Within r2SCAN, Cs2PbCl2At2 (space group I4/mmm) (+2% [110] uniaxial strain, lateral dimensions fixed) is found to have an energy relative to the unstrained cell of 1.643 meV/atom and a uniaxial stress, positive in tension of 0.562 GPa.
scheelite-type LuVO4 (space group I41/a) (-1% biaxial strain in the (110) plane) was studied in r2SCAN, where its energy relative to the unstrained cell equals 1.721 meV/atom and its mean in-plane stress, positive in tension equals -2.417 GPa.
HfTiN2O (space group I4mm) ((110) biaxial strain, ε = -1.6%) was studied in PBEsol, where its energy relative to the unstrained cell equals 9.773 meV/atom and its mean in-plane stress, positive in tension equals -6.260 GPa.
In3Al3NP5 (space group P3m1) (uniaxial strain ε = +1.5% along [1-100]) was studied in GFN1-xTB (tight binding), where its energy relative to the unstrained cell equals 1.236 meV/atom and its uniaxial stress, positive in tension equals 1.226 GPa.
ZrGeO4 (space group Cmmm) ((010) biaxial strain, ε = +1.6%) was studied in PBEsol, where its energy relative to the unstrained cell equals 10.79 meV/atom and its mean in-plane stress, positive in tension equals 9.687 GPa.
Within PBEsol, SrHgSi (space group P6_3/mmc) (+2.4% [0001] uniaxial strain, lateral dimensions fixed) is found to have an energy relative to the unstrained cell of 2.601 meV/atom and a uniaxial stress, positive in tension of 1.197 GPa.
Within r2SCAN+rVV10, AlBN2 (space group Pm) ((100) biaxial strain, ε = +2.4%) is found to have an energy relative to the unstrained cell of 9.366 meV/atom and a mean in-plane stress, positive in tension of 6.558 GPa.
Within PBEsol, Cu2InAlS4 (space group I-42m) (-4.5% [001] uniaxial strain, lateral dimensions fixed) is found to have an energy relative to the unstrained cell of 13.75 meV/atom and a uniaxial stress, positive in tension of -5.187 GPa.
Ir5Al4Ge (space group P4/mmm) (+2% uniaxial strain along [110]) was studied in PBEsol (remark: doubtful: the k-mesh, or the interpolation on it, may be too coarse), where its energy relative to the unstrained cell equals 2.916 meV/atom.
Within GFN1-xTB (tight binding), TiMoS4 (space group R3m) (uniaxial strain ε = -1.6% along [1-100]) (remark: doubtful: it relaxed to a cell whose proportions differ from the given one's by over 8%) is found to have an energy relative to the unstrained cell of 1.679 meV/atom and a uniaxial stress, positive in tension of -2.007 GPa.
rutile GeO2 (space group P4_2/mnm) (+2% [110] uniaxial strain, lateral dimensions fixed) was studied in r2SCAN-L, where its energy relative to the unstrained cell equals 4.801 meV/atom and its uniaxial stress, positive in tension equals 8.687 GPa.
Within r2SCAN, In5GaAsPSb4 (space group Cm) (uniaxial strain ε = +1% along [100]) is found to have an energy relative to the unstrained cell of 0.503 meV/atom and a uniaxial stress, positive in tension of 0.518 GPa.
Within PBEsol+D3, CsRb3TeHI (space group Imm2) (+4.5% shear, axes [100] and [010]) is found to have an energy relative to the unstrained cell of 1.721 meV/atom and a shear stress of 0.303 GPa.
LaBiAl2O6 (space group Imm2) (+3% [100] uniaxial strain, lateral dimensions fixed) was studied in r2SCAN, where its energy relative to the unstrained cell equals 10.23 meV/atom and its uniaxial stress, positive in tension equals 9.626 GPa.
Cs5H3F2 (space group C2/m) (+2.4% biaxial strain in (001), no Poisson relaxation) was studied in PET-MAD-S 1.6 (machine-learned potential), where its energy relative to the unstrained cell equals 3.454 meV/atom and its mean in-plane stress, positive in tension equals 0.731 GPa.
Within PBEsol, AlSiCN (space group P3m1) (uniaxial strain ε = -0.8% along [11-20]) is found to have an energy relative to the unstrained cell of 0.867 meV/atom and a uniaxial stress, positive in tension of -3.252 GPa.
NbAs (space group I4_1md) ((100) biaxial strain, ε = +2.4%) was studied in r2SCAN, where its energy relative to the unstrained cell equals 15.65 meV/atom and its mean in-plane stress, positive in tension equals 5.887 GPa.
Within Stillinger-Weber (force field), Hg2Zn3S5 (space group R3m) (+1% uniaxial strain along [11-20]) is found to have an energy relative to the unstrained cell of 0.586 meV/atom and a uniaxial stress, positive in tension of 0.880 GPa.
Within r2SCAN, Mg2Hg4Se5S (space group Cm) (+1.5% biaxial strain in the (100) plane) is found to have an energy relative to the unstrained cell of 2.656 meV/atom and a mean in-plane stress, positive in tension of 1.028 GPa.
Within r2SCAN-L, Ge5Si (space group P3m1) (uniaxial strain ε = +0.8% along [0001]) is found to have an energy relative to the unstrained cell of -0.637 meV/atom and a uniaxial stress, positive in tension of 1.056 GPa.
H6O2ICl (space group R3m) (-3% biaxial strain in (0001), no Poisson relaxation) was studied in r2SCAN+D3(BJ), where its energy relative to the unstrained cell equals 3.774 meV/atom and its mean in-plane stress, positive in tension equals -1.563 GPa.
BaZnO2 (space group Cmcm) (-1.5% biaxial strain in (001), no Poisson relaxation) was studied in rigid-ion Morse (force field), where its energy relative to the unstrained cell equals 5.281 meV/atom and its mean in-plane stress, positive in tension equals -3.809 GPa.
Within SevenNet-l3i5 (machine-learned potential), BaLaZn2Si2 (space group P-3m1) (+2% biaxial strain in (0001), no Poisson relaxation) is found to have an energy relative to the unstrained cell of 8.296 meV/atom and a mean in-plane stress, positive in tension of 2.551 GPa.
LaH2I (space group P-3m1) (+1.8% shear, axes [11-20] and [0001]) was studied in LDA, where its energy relative to the unstrained cell equals 0.167 meV/atom and its shear stress equals 0.152 GPa.
Mg3SSe2 (space group Immm) ((001) biaxial strain, ε = -1%) was studied in SOGGA11, where its energy relative to the unstrained cell equals 1.922 meV/atom and its mean in-plane stress, positive in tension equals -1.503 GPa.
Within PET-OMat-S (machine-learned potential), B-type Y2O3 (+2.25% shear, axes [100] and [010]) is found to have an energy relative to the unstrained cell of 2.002 meV/atom and a shear stress of 2.051 GPa.
SrCu2O2 (space group I4_1/amd) ((001) biaxial strain, ε = +1%) was studied in PBEsol, where its energy relative to the unstrained cell equals 0.671 meV/atom and its mean in-plane stress, positive in tension equals 0.931 GPa.
Ba2Ag2SeTeF2 (space group P4mm) (+3% biaxial strain in the (100) plane) was studied in PBEsol+D3(BJ), where its energy relative to the unstrained cell equals 11.10 meV/atom and its mean in-plane stress, positive in tension equals 2.792 GPa.
ThTlInF6 (space group P-6) (+3% biaxial strain in (0001), no Poisson relaxation) was studied in PET-OMat-S (machine-learned potential), where its energy relative to the unstrained cell equals 8.877 meV/atom and its mean in-plane stress, positive in tension equals 2.430 GPa.
Within LDA, CdAl4P4Te (space group R3m) (uniaxial strain ε = -2% along [11-20]) is found to have an energy relative to the unstrained cell of 2.942 meV/atom and a uniaxial stress, positive in tension of -2.039 GPa.
Within BLYP, ordered MgS0.2Se0.8 (space group I4/mmm) (+1.5% biaxial strain in (001), no Poisson relaxation) is found to have an energy relative to the unstrained cell of 4.032 meV/atom and a mean in-plane stress, positive in tension of 1.887 GPa.
ordered Hf1.5Ti0.5Pd (space group P4mm) ((001) biaxial strain, ε = -2.4%) was studied in HSE06 (remark: doubtful), where its energy relative to the unstrained cell equals 8.580 meV/atom.